DFT results

At the ωB97M-V/SMD//B3LYP-D4 level, the aqueous cleavage of the Ge-H bond of GeH2(GeH3)-H (a cluster model of germanium) by HF with H3O⁺ (direct reaction with 1 M pre-associated etchant without forming an adduct, 3 extra explicit solvent waters) (remark: this method missed its lab check; the change with temperature is unreliable; ωB97M-V's barriers for Ge and SiGe are far above those from measured etch rates) shows an effective activation Gibbs energy at 80 °C (maximum rise above the lowest preceding minimum, reactants included) of 143.9 kJ mol⁻¹ and a base-10 logarithm of the per-bond Eyring rate in s⁻¹ at 80 °C and a pre-associated etchant concentration of 1 mol L⁻¹ of -8.4.
According to ωB97M-V/SMD//B3LYP-D4, the aqueous cleavage of the Ga-N bond of Ga(OH)2(H2O)-NHGa(OH)2(H2O) (a cluster model of GaN) by H2SO4 (3 further explicit waters, etchant at 1 mol/L, its parts already together, a path on which the metal first binds the new group) (remark: this method missed its lab check; the change with temperature is unreliable; the metal has fewer neighbors than in many solids, so may react far more easily than its film; the metal may hold too few waters; ωB97M-V's barriers on metals are below measured ones; forms with a further bridge, which can be much lower, were left out) has an effective activation Gibbs energy at 80 °C (maximum rise above the lowest preceding minimum, reactants included) of 79.6 kJ mol⁻¹, a base-10 logarithm of the per-bond Eyring rate in s⁻¹ at 80 °C and a pre-associated etchant concentration of 1 mol L⁻¹ of 1.1, an effective activation Gibbs energy at 160 °C (maximum rise above the lowest preceding minimum, reactants included) of 78.9 kJ mol⁻¹ and a base-10 logarithm of the per-bond Eyring rate in s⁻¹ at 160 °C and a pre-associated etchant concentration of 1 mol L⁻¹ of 3.4.
At the ωB97M-V/SMD//B3LYP-D4 level, the aqueous cleavage of the Ge-Ge bond of Ge(OH)2-Ge on an edge of a ten-atom cage cut from germanium and capped with H, as on a (100) face (a cluster model of germanium) by OH⁻ (3 further explicit waters, etchant at 1 mol/L, associative path) (remark: this method missed its lab check; the change with temperature is unreliable; ωB97M-V's barriers for Ge and SiGe are far above those from measured etch rates) shows an effective activation Gibbs energy at 80 °C (maximum rise above the lowest preceding minimum, reactants included) of 87.5 kJ mol⁻¹ and a per-bond log10 TST rate (rate in s⁻¹) for 1 M etchant at T = 80 °C of -0.1.
At the ωB97M-V/SMD//B3LYP-D4 level, the SiH2-Si + ClO⁻ reaction (aqueous Si-Si oxidation, Si(100) modeled as an edge of the H-terminated Si10 cage) (stepwise oxidative pathway, 1 M etchant, 3 added explicit waters) (remark: this method missed its lab check; the change with temperature is unreliable; only the oxidant's O transfer was searched, and its Cl transfer may be much faster) shows an effective activation Gibbs energy at 80 °C (maximum rise above the lowest preceding minimum, reactants included) of 71.5 kJ mol⁻¹ and a per-bond log10 TST rate (rate in s⁻¹) for 1 M etchant at T = 80 °C of 2.3.
At the ωB97M-V/SMD//B3LYP-D4 level, Ge-O bond breaking in the cluster Ge(GeH3)2(OH)-OGeH3, modelling the native oxide of germanium, by H3PO4 in aqueous solution (1 M etchant, 3 more waters treated explicitly, associative channel) (remark: this method missed its lab check; the change with temperature is unreliable) shows an effective activation Gibbs energy at 80 °C (maximum rise above the lowest preceding minimum, reactants included) of 51.5 kJ mol⁻¹, a per-bond log10 TST rate (rate in s⁻¹) for 1 M etchant at T = 80 °C of 5.2, an effective activation Gibbs energy at 160 °C (maximum rise above the lowest preceding minimum, reactants included) of 69.0 kJ mol⁻¹ and a per-bond log10 TST rate (rate in s⁻¹) for 1 M etchant at T = 160 °C of 4.6.
At the ωB97M-V/SMD//B3LYP-D4 level, the aqueous cleavage of the Ti-O bond of TiF3-OTi(OH)3 (a cluster model of TiO2) by HF with H3O⁺ (3 further explicit waters, etchant at 1 mol/L, its parts already together, a path on which the metal first binds the new group) (remark: this method missed its lab check; the change with temperature is unreliable; the metal has fewer neighbors than in many solids, so may react far more easily than its film; the metal may hold too few waters; ωB97M-V's barriers on metals are below measured ones; forms with a further bridge, which can be much lower, were left out) shows an effective activation Gibbs energy at 80 °C (maximum rise above the lowest preceding minimum, reactants included) of 50.3 kJ mol⁻¹ and a base-10 logarithm of the per-bond Eyring rate in s⁻¹ at 80 °C and a pre-associated etchant concentration of 1 mol L⁻¹ of 5.4.
At the ωB97M-V/SMD//B3LYP-D4 level, the aqueous reaction of water with the SiGe model cluster Ge(SiH3)(OH)F-SiH3 that breaks the Ge–Si bond (microsolvated by 3 additional waters, in pure water, associative channel) (remark: this method missed its lab check; the change with temperature is unreliable; ωB97M-V's barriers for Ge and SiGe are far above those from measured etch rates) shows an effective activation Gibbs energy at 80 °C (maximum rise above the lowest preceding minimum, reactants included) of 167.7 kJ mol⁻¹, a log10 of the per-bond transition state theory rate in s⁻¹ at 80 °C in pure H2O of -11.9, an effective activation Gibbs energy at 160 °C (maximum rise above the lowest preceding minimum, reactants included) of 181.5 kJ mol⁻¹ and a log10 of the per-bond transition state theory rate in s⁻¹ at 160 °C in pure H2O of -8.9.
According to ωB97M-V/SMD//B3LYP-D4, the Si-O bond-breaking step in wet etching of a silylated oxide or low-k film by aqueous HF2⁻ (cluster model Si(OH)3-OSi(CH3)3) (1 M etchant, 3 more waters treated explicitly, associative channel) (remark: this method missed its lab check; the change with temperature is unreliable) has an effective activation Gibbs energy at 80 °C (maximum rise above the lowest preceding minimum, reactants included) of 93.3 kJ mol⁻¹ and a per-bond log10 TST rate (rate in s⁻¹) for 1 M etchant at T = 80 °C of -0.9.
At the ωB97M-V/SMD//B3LYP-D4 level, aqueous-phase scission of the germanium–oxygen bond in Ge(OH)3-OGe(OH)3 (a molecular model for GeO2) by the HF2⁻ ion (1 M etchant, 2 more waters treated explicitly, associative channel) (remark: this method missed its lab check; the change with temperature is unreliable) shows an effective activation Gibbs energy at 80 °C (maximum rise above the lowest preceding minimum, reactants included) of 22.7 kJ mol⁻¹ and a per-bond log10 TST rate (rate in s⁻¹) for 1 M etchant at T = 80 °C of 9.5.
According to ωB97M-V/SMD//B3LYP-D4, H3PO4-mediated aqueous-phase hydrolysis of the Si–N linkage in SiH-NH at one vertex of a cage-like silicon nitride cluster, Si4(NH)6, carrying H at its other vertices (1 M etchant, 3 more waters treated explicitly, associative channel) (remark: this method missed its lab check; the change with temperature is unreliable; rough, as its top isn't a saddle; ωB97M-V's Si-N barriers are far below those from measured etch rates) has an effective activation Gibbs energy at 80 °C (maximum rise above the lowest preceding minimum, reactants included) of 19.1 kJ mol⁻¹.
At the ωB97M-V/SMD//B3LYP-D4 level, aqueous-phase scission of the silicon–oxygen bond in SiF3-OSiH3 (a molecular model for SiO2) by the HF2⁻ ion (1 M etchant, 2 more waters treated explicitly, associative channel) (remark: this method missed its lab check; the change with temperature is unreliable; rough, as its top isn't a saddle) shows an effective activation Gibbs energy at 80 °C (maximum rise above the lowest preceding minimum, reactants included) of 35.3 kJ mol⁻¹ and a per-bond log10 TST rate (rate in s⁻¹) for 1 M etchant at T = 80 °C of 7.6.
At the ωB97M-V/SMD//B3LYP-D4 level, the aqueous Sc(OH)2(H2O)-NHSc(OH)2(H2O) + HF + H3O⁺ reaction (Sc–N cleavage, ScN cluster model) (3 additional explicit water molecules, 1 M preassociated etchant, incoming ligand binds to the metal first) (remark: this method missed its lab check; the change with temperature is unreliable; the metal has fewer neighbors than in many solids, so may react far more easily than its film; the metal may hold too few waters; ωB97M-V's barriers on metals are below measured ones; forms with a further bridge, which can be much lower, were left out) shows an effective activation Gibbs energy at 80 °C (maximum rise above the lowest preceding minimum, reactants included) of 55.0 kJ mol⁻¹ and a base-10 logarithm of the per-bond Eyring rate in s⁻¹ at 80 °C and a pre-associated etchant concentration of 1 mol L⁻¹ of 4.7.
At the ωB97M-V/SMD//B3LYP-D4 level, the aqueous cleavage of the Si-P bond of Si(OH)3-PH2 (a cluster model of phosphorus-doped silicon) by F⁻ (1 M etchant, 3 more waters treated explicitly, associative channel) (remark: this method missed its lab check; the change with temperature is unreliable) shows an effective activation Gibbs energy at 80 °C (maximum rise above the lowest preceding minimum, reactants included) of 45.3 kJ mol⁻¹ and a per-bond log10 TST rate (rate in s⁻¹) for 1 M etchant at T = 80 °C of 6.2.
According to ωB97M-V/SMD//B3LYP-D4, the oxidative attack of aqueous HO2⁻ on the Si–Ge bond of the Si(GeH3)(OH)F–GeH3 cluster model of SiGe (stepwise oxidative pathway, 1 M etchant, 3 added explicit waters) (remark: this method missed its lab check; the change with temperature is unreliable; ωB97M-V's barriers for Ge and SiGe are far above those from measured etch rates) has an effective activation Gibbs energy at 80 °C (maximum rise above the lowest preceding minimum, reactants included) of 45.6 kJ mol⁻¹ and a per-bond log10 TST rate (rate in s⁻¹) for 1 M etchant at T = 80 °C of 6.1.
At the ωB97M-V/SMD//B3LYP-D4 level, acid hydrolysis of the Si–N bond of SiF2-NH in the SiF2NH(SiH2NH) ring (silicon nitride cluster model) with H3O⁺ in aqueous solution (with 3 extra water molecules treated explicitly, 1 mol L⁻¹ etchant, direct pathway involving no adduct) (remark: this method missed its lab check; the change with temperature is unreliable; rough, as its top isn't a saddle; ωB97M-V's Si-N barriers are far below those from measured etch rates) shows an effective activation Gibbs energy at 80 °C (maximum rise above the lowest preceding minimum, reactants included) of 49.5 kJ mol⁻¹, a per-bond log10 TST rate (rate in s⁻¹) for 1 M etchant at T = 80 °C of 5.5, an effective activation Gibbs energy at 160 °C (maximum rise above the lowest preceding minimum, reactants included) of 62.7 kJ mol⁻¹ and a per-bond log10 TST rate (rate in s⁻¹) for 1 M etchant at T = 160 °C of 5.4.
At the ωB97M-V/SMD//B3LYP-D4 level, the Si-N bond-breaking reaction in wet etching of silicon nitride by aqueous F⁻ (cluster model Si(OH)3-NHSiH3) (1 M etchant, 2 more waters treated explicitly, associative channel) (remark: this method missed its lab check; the change with temperature is unreliable; ωB97M-V's Si-N barriers are far below those from measured etch rates) shows an effective activation Gibbs energy at 80 °C (maximum rise above the lowest preceding minimum, reactants included) of 61.2 kJ mol⁻¹ and a per-bond log10 TST rate (rate in s⁻¹) for 1 M etchant at T = 80 °C of 3.8.
According to ωB97M-V/SMD//B3LYP-D4, F⁻-induced cleavage of the Si-C bond of SiF3-CH2OH in water (cluster model of an as-deposited or plasma-treated low-k film) (1 M etchant, 3 more waters treated explicitly, associative channel) (remark: this method missed its lab check; the change with temperature is unreliable) has an effective activation Gibbs energy at 80 °C (maximum rise above the lowest preceding minimum, reactants included) of 126.6 kJ mol⁻¹ and a per-bond log10 TST rate (rate in s⁻¹) for 1 M etchant at T = 80 °C of -5.9.
At the ωB97M-V/SMD//B3LYP-D4 level, the aqueous cleavage of the Si-Sb bond of SiH2(OH)-SbH2 (a cluster model of antimony-doped silicon) by OH⁻ with N(CH3)4⁺ (direct reaction with 1 M pre-associated etchant without forming an adduct, 3 extra explicit solvent waters) (remark: this method missed its lab check; the change with temperature is unreliable) shows an effective activation Gibbs energy at 80 °C (maximum rise above the lowest preceding minimum, reactants included) of 57.9 kJ mol⁻¹ and a base-10 logarithm of the per-bond Eyring rate in s⁻¹ at 80 °C and a pre-associated etchant concentration of 1 mol L⁻¹ of 4.3.
According to ωB97M-V/SMD//B3LYP-D4, the aqueous cleavage of the Si-Si bond of SiH(OSiH3)(SiH3)-SiH3 (a cluster model of silicon's native oxide) by acid hydrolysis with H3O⁺ (with 3 extra water molecules treated explicitly, 1 mol L⁻¹ etchant, direct pathway involving no adduct) (remark: this method missed its lab check; the change with temperature is unreliable; probably too high, as the hydronium must stay beside the bond) has an effective activation Gibbs energy at 80 °C (maximum rise above the lowest preceding minimum, reactants included) of 174.8 kJ mol⁻¹, a per-bond log10 TST rate (rate in s⁻¹) for 1 M etchant at T = 80 °C of -13.0, an effective activation Gibbs energy at 160 °C (maximum rise above the lowest preceding minimum, reactants included) of 191.6 kJ mol⁻¹ and a per-bond log10 TST rate (rate in s⁻¹) for 1 M etchant at T = 160 °C of -10.1.
According to ωB97M-V/SMD//B3LYP-D4, the cleavage of the Si–O bond in Si(OH)2F-OH by aqueous H2F3⁻ (1 M etchant, 3 more waters treated explicitly, associative channel) (remark: this method missed its lab check; the change with temperature is unreliable) has an effective activation Gibbs energy at 80 °C (maximum rise above the lowest preceding minimum, reactants included) of 39.9 kJ mol⁻¹ and a per-bond log10 TST rate (rate in s⁻¹) for 1 M etchant at T = 80 °C of 7.0.
At the ωB97M-V/SMD//B3LYP-D4 level, the aqueous cleavage of the Si-O bond of Si(OH)2-O in the ring Si(OH)2O(SiH2O)4 (a cluster model of SiO2) by H2F3⁻ (3 further explicit waters, etchant at 1 mol/L, associative path) (remark: this method missed its lab check; the change with temperature is unreliable) shows an effective activation Gibbs energy at 80 °C (maximum rise above the lowest preceding minimum, reactants included) of 48.6 kJ mol⁻¹ and a per-bond log10 TST rate (rate in s⁻¹) for 1 M etchant at T = 80 °C of 5.7.
According to ωB97M-V/SMD//B3LYP-D4, the aqueous reaction of water with the In2O3 model cluster InCl2(H2O)-OIn(OH)2(H2O) that breaks the In–O bond (microsolvated by 3 additional waters, hydrolysis in pure water) (remark: this method missed its lab check; the change with temperature is unreliable; the metal has fewer neighbors than in many solids, so may react far more easily than its film; the metal may hold too few waters; ωB97M-V's barriers on metals are below measured ones; forms with a further bridge, which can be much lower, were left out) has an effective activation Gibbs energy at 80 °C (maximum rise above the lowest preceding minimum, reactants included) of 37.5 kJ mol⁻¹, a log10 of the per-bond transition state theory rate in s⁻¹ at 80 °C in pure H2O of 7.3, an effective activation Gibbs energy at 160 °C (maximum rise above the lowest preceding minimum, reactants included) of 37.0 kJ mol⁻¹ and a log10 of the per-bond transition state theory rate in s⁻¹ at 160 °C in pure H2O of 8.5.
At the ωB97M-V/SMD//B3LYP-D4 level, the aqueous cleavage of the Si-O bond of SiF-O at a corner of the cube Si8O12, whose other corners bear H (a cluster model of SiO2) by HF with H3O⁺ (3 further explicit waters, etchant at 1 mol/L, its parts already together, associative path) (remark: this method missed its lab check; the change with temperature is unreliable) shows an effective activation Gibbs energy at 80 °C (maximum rise above the lowest preceding minimum, reactants included) of 87.0 kJ mol⁻¹ and a base-10 logarithm of the per-bond Eyring rate in s⁻¹ at 80 °C and a pre-associated etchant concentration of 1 mol L⁻¹ of 0.0.
According to ωB97M-V/SMD//B3LYP-D4, aqueous-phase scission of the silicon–oxygen bond in Si(OSiH3)(OH)2-OSiH3 (a molecular model for SiO2) by the OH⁻ ion (1 M etchant, 4 more waters treated explicitly, associative channel) (remark: this method missed its lab check; the change with temperature is unreliable) has an effective activation Gibbs energy at 80 °C (maximum rise above the lowest preceding minimum, reactants included) of 65.1 kJ mol⁻¹ and a per-bond log10 TST rate (rate in s⁻¹) for 1 M etchant at T = 80 °C of 3.2.